Calculated properties

Formula; Case; Method; Remark; Free-surface segregation energy from a substitutional site in bulk WSi2 (negative if bound), solute on the WSi2 fracture surface [eV]
Al_W substitutional defect at the coincidence-site interface of tetragonal-phase WSi2(110) and N-terminated TiN(111); 1 solute per 0.71 nm², 4:9 surface unit cell match, twist angle 0.2°, TiN strain 1.2% and 0.4%; r2SCAN; "not checked against measurements; an idealized interface, with no sites tried inside the TiN; the fracture surfaces are metastable"; -4.75